Formula; Space group; Case; Functional; Remark; DOS within ~0.4 eV of E_F [states/eV per atom]
TaMoCN; P3m1; Ti-on-Ta substitution (Ti(Ta)) (next to 6 C), 1-in-8 replacement; DFT (r2SCAN); doubtful: the cell isn't fully relaxed; 0.335
MgAuGa; P31m; Cu substituting for Au (next to 6 Ga and 3 Mg), 1 in 9; DFT (PBEsol); -; 0.292